- CsScH2P2O8 [P2_1/c], +3% uniaxial strain along [100]: MACE-MPA-0 (machine-learned potential) energy relative to the unstrained structure 3.087 meV per atom, stress along the uniaxial loading direction (positive for tension) 2.488 GPa
- Ga5Al3Se7S [P3m1], at 2 GPa: HSE06+D3 calculated minimum direct band gap 1.848 eV, hole eff. mass (directional harmonic avg.) 0.457 m₀
- FeHfF6 [R-3]: PBEsol density of states N(E) averaged over approximately EF ± 0.2 eV 0.930 states/eV per atom, electron spin polarization in an energy window around EF -100 %, max. atomic spin moment ms 3.599 μ_B
- Ta2Mo2S7Te [P3m1], +0.5% uniaxial strain along [1-100]: rev-vdW-DF2 density of states N(E) averaged over approximately EF ± 0.4 eV 0.370 states/eV per atom, energy relative to the unstrained structure 0.249 meV per atom, stress along the uniaxial loading direction (positive for tension) 0.866 GPa